At the HSE06 on r2SCAN geometries level, a Ga atom (bonded to 6 O at 1.91 to 2.10 Å) in amorphous gallium-zinc oxide (5:1 Ga:Zn) (quenched structure 3, no defects) (remark: such values missed their lab check; a learned potential made the glass) shows a ⁷¹Ga QCC (C_Q) of 17.2 MHz.
According to HSE06 on r2SCAN geometries, a Ga atom (bonded to 4 O; 3.61 Å from the defect) at an O vacancy holding one H (charge +1; as H on metal; the missing O was bonded to 2 Ga and 1 Zn; nearest metals Zn at 1.9 Å, Ga at 2.0 Å, Ga at 3.1 Å, Zn at 3.3 Å and Zn at 3.5 Å) in amorphous gallium-zinc oxide (1:1 Ga:Zn) (remark: such values missed their lab check; a learned potential made the glass; the sign means little, as η is near 1) has a ⁷¹Ga QCC (C_Q) of 12.8 MHz.
At the LAK on r2SCAN geometries level, a Ga atom (bonded to 4 O; 3.52 Å from the defect) at an O vacancy (charge +2; the missing O was bonded to 1 Ga and 3 Zn; nearest metals Zn at 2.3 Å, Zn at 2.4 Å, Zn at 2.7 Å, Ga at 3.0 Å and Ga at 3.5 Å) in amorphous Ga-Zn oxide (Ga:Zn = 1:2) (remark: such values missed their lab check; a learned potential made the glass) shows a ⁷¹Ga QCC (C_Q) of 18.2 MHz.
According to HSE06 on r2SCAN geometries, a Ga atom (bonded to 4 O; 2.69 Å from the defect) at interstitial H (charge -1; as H on metal; nearest metals In at 1.8 Å, In at 2.0 Å, Ga at 2.7 Å, Ga at 2.9 Å and Ga at 3.0 Å) in amorphous In-Ga oxide (In:Ga = 1:2) (remark: such values missed their lab check; a learned potential made the glass; usually not the lowest form at this charge) has a ⁷¹Ga QCC (C_Q) of -16.5 MHz.
According to r²SCAN, a Ga atom (bonded to 4 O; 3.77 Å from the defect) at interstitial H (charge +1; as a hydroxyl; nearest metals Ga at 2.4 Å, Ga at 2.5 Å, Ga at 2.7 Å, Ga at 3.0 Å and Ga at 3.5 Å) in amorphous Ga2O3 (remark: such values missed their lab check; a learned potential made the glass; includes a lasting rearrangement of the glass) has a ⁷¹Ga QCC (C_Q) of 19.9 MHz and an EFG tensor asymmetry of 0.85.
According to r²SCAN, a Ga atom (bonded to 4 O; 2.82 Å from the defect) at an O vacancy holding one H (charge +1; as H on metal; the missing O was bonded to 1 In, 2 Ga and 1 Zn; nearest metals Ga at 1.8 Å, In at 2.3 Å, Ga at 2.8 Å, Zn at 2.9 Å and Zn at 3.2 Å) in amorphous multicomponent oxide with In, Ga and Zn cations in a mole ratio of 1:4:1 (remark: such values missed their lab check; a learned potential made the glass) has a ⁷¹Ga QCC (C_Q) of 16.4 MHz and an EFG tensor asymmetry of 0.65.
At the HSE06 on r2SCAN geometries level, a Ga atom (bonded to 4 O at 1.84 to 1.88 Å) in amorphous multicomponent oxide with In, Ga and Zn cations in a mole ratio of 3:2:1 (quenched structure 6, no defects) (remark: such values missed their lab check; a learned potential made the glass; the sign means little, as η is near 1) shows a ⁷¹Ga QCC (C_Q) of -14.3 MHz.
At the LAK on r2SCAN geometries level, a Ga atom (bonded to 5 O; 3.77 Å from the defect) at an O vacancy holding one H (charge +1; as H on metal; the missing O was bonded to 1 In and 2 Ga; nearest metals Ga at 1.8 Å, In at 2.2 Å, Ga at 2.5 Å, Ga at 3.4 Å and Ga at 3.8 Å) in amorphous multicomponent oxide with In, Ga and Zn cations in a mole ratio of 2:3:1 (remark: such values missed their lab check; a learned potential made the glass) shows a ⁷¹Ga QCC (C_Q) of -35.3 MHz.
At the LAK on r2SCAN geometries level, a Ga atom (bonded to 4 O; 3.65 Å from the defect) at interstitial H (charge +1; as a hydroxyl; nearest metals Ga at 2.5 Å, In at 2.6 Å, Ga at 2.6 Å, Ga at 2.7 Å and In at 2.8 Å) in amorphous In-Ga oxide (In:Ga = 1:1) (remark: such values missed their lab check; a learned potential made the glass; includes a lasting rearrangement of the glass) shows a ⁷¹Ga QCC (C_Q) of -8.2 MHz.
According to HSE06 on r2SCAN geometries, a Ga atom (bonded to 5 O at 1.85 to 2.03 Å) in amorphous multicomponent oxide with In, Ga and Zn cations in a mole ratio of 1:3:6 (quenched structure 5, no defects) (remark: such values missed their lab check; a learned potential made the glass) has a ⁷¹Ga QCC (C_Q) of 15.7 MHz.
According to HSE06 on r2SCAN geometries, a Ga atom (bonded to 5 O; to 4 O without the defect; 3.85 Å from the defect) at an O vacancy (charge +2; the missing O was bonded to 2 In and 2 Ga; nearest metals Ga at 1.7 Å, Ga at 2.2 Å, In at 2.5 Å, In at 2.9 Å and Ga at 3.1 Å) in amorphous In-Ga oxide (In:Ga = 1:5) (remark: such values missed their lab check; a learned potential made the glass; includes a lasting rearrangement of the glass; the sign means little, as η is near 1) has a ⁷¹Ga QCC (C_Q) of 25.2 MHz.
At the r²SCAN level, a Ga atom (bonded to 4 O at 1.78 to 1.90 Å) (the higher in coupling of 2 such) in amorphous gallium-zinc oxide (2:1 Ga:Zn) (quenched structure 7, no defects) (remark: such values missed their lab check; a learned potential made the glass; the sign means little, as η is near 1) shows a ⁷¹Ga QCC (C_Q) of 30.6 MHz and an EFG tensor asymmetry of 0.90.
According to HSE06 on r2SCAN geometries, a Ga atom (bonded to 5 O at 1.83 to 2.29 Å) in amorphous multicomponent oxide with In, Ga and Zn cations in a mole ratio of 1:1:2 (quenched structure 8, no defects) (remark: such values missed their lab check; a learned potential made the glass) has a ⁷¹Ga QCC (C_Q) of 17.6 MHz.
According to r²SCAN, a Ga atom (bonded to 5 O at 1.87 to 2.07 Å) in amorphous In-Ga oxide (In:Ga = 3:1) (defect-free, quenched sample 5) (remark: such values missed their lab check; a learned potential made the glass) has a ⁷¹Ga QCC (C_Q) of -24.6 MHz and an EFG tensor asymmetry of 0.67.
According to LAK on r2SCAN geometries, a Ga atom (bonded to 5 O; 3.25 Å from the defect) at interstitial H (charge -1; as H on metal; nearest metals Ga at 1.6 Å, Zn at 2.2 Å, Zn at 2.6 Å, Ga at 3.1 Å and Ga at 3.2 Å) in amorphous multicomponent oxide with In, Ga and Zn cations in a mole ratio of 1:2:1 (remark: such values missed their lab check; a learned potential made the glass; usually not the lowest form at this charge; includes a lasting rearrangement of the glass) has a ⁷¹Ga QCC (C_Q) of 12.7 MHz.
According to HSE06 on r2SCAN geometries, a Ga atom (bonded to 4 O at 1.83 to 1.90 Å) in amorphous multicomponent oxide with In, Ga and Zn cations in a mole ratio of 1:1:4 (quenched structure 6, no defects) (remark: such values missed their lab check; a learned potential made the glass) has a ⁷¹Ga QCC (C_Q) of 11.8 MHz.
At the LAK on r2SCAN geometries level, a Ga atom (bonded to 5 O; 3.40 Å from the defect) at an O vacancy holding one H (charge -1; as H on metal; the missing O was bonded to 2 In and 2 Zn; nearest metals In at 2.0 Å, Zn at 2.0 Å, In at 2.1 Å, Zn at 2.3 Å and Ga at 3.4 Å) in amorphous multicomponent oxide with In, Ga and Zn cations in a mole ratio of 2:1:2 (remark: such values missed their lab check; a learned potential made the glass; it may ionize in a larger cell; metals trap two of the electrons, and in HSE06 such forms are almost never as stable as charge +1) shows a ⁷¹Ga QCC (C_Q) of -15.0 MHz.
At the r²SCAN level, a Ga atom (bonded to 4 O; 3.13 Å from the defect) at an O vacancy holding two H (charge 0; as two H on metals; the missing O was bonded to 3 In and 1 Ga; nearest metals Ga at 1.9 Å, In at 2.3 Å, In at 2.4 Å, In at 2.8 Å and Zn at 3.3 Å) in amorphous InGaZnO₄ with a low mass density of 5.53 g cm⁻³ (remark: such values missed their lab check; a learned potential made the glass; includes a lasting rearrangement of the glass) shows a ⁷¹Ga QCC (C_Q) of -14.2 MHz and an EFG tensor asymmetry of 0.72.
At the LAK on r2SCAN geometries level, a Ga atom (bonded to 4 O; 3.32 Å from the defect) at an O vacancy holding one H (charge +1; as H on metal; the missing O was bonded to 4 In; nearest metals In at 2.1 Å, In at 2.1 Å, In at 2.4 Å, In at 2.5 Å and Ga at 3.4 Å) in amorphous indium-gallium oxide (2:1 In:Ga) (remark: such values missed their lab check; a learned potential made the glass) shows a ⁷¹Ga QCC (C_Q) of 24.1 MHz.